Formula; Space group; Functional; Absorption cross section per unit volume of a small sphere in water from 400 to 700 nm [μm²/μm³]; Absorption cross section per unit volume of a small sphere in water from 700 to 1350 nm [μm²/μm³]
Pd₉ScTe₂; P4/mmm; r2SCAN; 15; 5.4
Sc2Pt4Al3; Cmce; r2SCAN; 17; 5.3
Al₂InY₄Zn; R3̄m; r2SCAN; 13; 2.9
AsP₃Y₄; Cmmm; r2SCAN; 12; 4.0